Crystal & Case & Theory & Vacuum work function [eV] \\
\hline
intermetallic Pt$_{2}$Ag$_{3}$ & (110) slab, about 9 Å thick ({210} on the underlying cubic axes) & HSE06 hybrid DFT & 4.66 \\